formula & space group & system & theory & remark & result \\
\hline
Ti$_{2}$ZnAl$_{3}$ & Cmmm & - & r²SCAN & - & average volume per atom 15.5 Å³ per atom \\
ZnAl$_{2}$SiN$_{4}$ & I$\bar{4}$2m & - & r²SCAN & - & total magnetic moment per atom 0.00 μB/atom \\
YTiRuO$_{6}$ & Pmn2$_{1}$ & - & r2SCAN, with PBEsol+U's ε∞ & - & static dielectric constant 50.6 \\
Ta$_{4}$CoSi & Cmmm & - & phonons alone in r2SCAN, at 300 K & - & electronic mean free path ℓ at T = 300 K calculated with r²SCAN 1.9 nm \\
Ti3AlN & Pm-3m & (100) surface & r²SCAN & - & E$_{surf}$ 1.80 J m-2 \\
CoTiSe & R3m & - & r2SCAN, from the Fermi surface & - & average Drude plasma frequency 1.09 eV \\
Ba$_{2}$ZnTaO$_{6}$ & Fm$\bar{3}$m & - & r2SCAN+rVV10 & - & enthalpy of formation -2.80 eV atom⁻¹ \\
TlCu$_{3}$In$_{6}$GeTe$_{13}$ (01$\bar{1}$5) surface & R3 & - & r2SCAN+rVV10 & may be polar & E$_{surf}$ 0.48 J m-2 \\